Calculated properties

wurtzite Al<sub>0.67</sub>Sc<sub>0.33</sub>N(0001) capacitor with short-circuited Pt(111) electrodes, 8 cation planes thick, ordered alloy with zigzag chains of the rarer cation, fcc Pt strained to fit the film, abrupt single-domain model, with 2/3 N added for each outermost cation at its top interface, polarized toward the top interface by RPBE on r²SCAN+rVV10 geometries (remark: not checked against measurements) → electron barrier shift ΔΦ<sub>e</sub> at the upper interface (nonstoichiometric minus stoichiometric) -0.01 eV